Simulation summary

PBEsol run on PtNiGe2 (100) surface (space group Pmn2_1), 3.6 Å thick layer finished: density of electronic states g(E) within roughly 0.4 eV on either side of the Fermi level = 0.515 states/eV per atom
PBE run on Sn3Ge2SiN8 (space group Pm), Bi-on-Sn substitution (BiSn) (site 3 of 3), on 1 of 9 sublattice sites finished: a-axis lattice constant = 8.437 Å, b-axis lattice constant = 3.248 Å, lattice parameter c = 8.539 Å, average distance from the dopant site to its 4 nearest neighbors = 2.202 Å, ΔV_atom/V_atom = 1.394 %
PBEsol run on ZrTiSi2 (space group P21/m) finished: atomic volume = 16.0 Å3/atom
PBE run on CdZnO2 (space group Cm), Mn-on-Zn substitution (MnZn), with 11.1% manganese and +3% equibiaxial strain parallel to (10-10) in the ordered crystal's frame (remark: doubtful: the moment doesn't fit the electron count, so bands are partly filled on this k-mesh) finished: total magnetic moment per cell = 4.778 Bohr magnetons, largest atomic spin magnetic moment = 3.631 Bohr magnetons